DFT-r2SCAN run on SrAgF6 (R-3m) finished: mean combined spin moment of each Ag atom and the polarization it induces = 0.99 μ_B
DFT-r2SCAN run on ZrCoSn (P-62m, hexagonal) finished: ΔHf = -0.4 eV/atom
r2SCAN+rVV10 shifted to the HSE06 gap run on Ag2HgSnSeS3 (Cm) finished: calculated absorption onset relative to the band gap = 0.04 eV, direct-transition absorption onset at α = 10 × 10⁴ cm⁻¹ = 2.13 eV, direct absorption coefficient at 589 nm = 9.6 per μm, maximum theoretical PV efficiency for a 0.5-micrometer-thick absorber (direct absorption only) = 25.2 %
r2SCAN+rVV10 run on NaHgAs (Fddd) finished: Vzz at the Na nucleus = -0.90 ×10²¹ V/m², asymmetry parameter η of the Na EFG tensor = 0.29, absolute value of eQV_zz/h at the sodium nucleus = 2.26 MHz, highest pure quadrupole resonance frequency of sodium = 1.15 MHz, Vzz at the As nucleus = -20.0 ×10²¹ V/m², asymmetry parameter η of the As EFG tensor = 0.59
r2SCAN+U run on KAg2FeV2O8 (P-3, trigonal) finished: mean combined spin moment of each Fe atom and the polarization it induces = 5 μ_B
DFT-r2SCAN run on W3FeB3 (Cmcm) finished: unsigned on-site spin magnetic moment (Fe, w/ SOC) = 1.55 μ_B, total spin magnetization with SOC = 1.49 μB per formula unit
r2SCAN shifted to the HSE06 gap run on Cu2AuF6 (C2/c, monoclinic) finished: direct-transition absorption onset at α = 1 × 10⁴ cm⁻¹ = 3.01 eV, calculated absorption onset relative to the band gap = 0.18 eV, direct-transition absorption onset at α = 10 × 10⁴ cm⁻¹ = 3.05 eV, direct absorption coefficient at 589 nm = 0.00 per μm, maximum theoretical PV efficiency for a 0.5-micrometer-thick absorber (direct absorption only) = 3.7 %
DFT-r2SCAN run on MoAlB MAB phase finished: resistivity–mean free path product along the worst axis = 65.5 ×10⁻¹⁶ Ω m²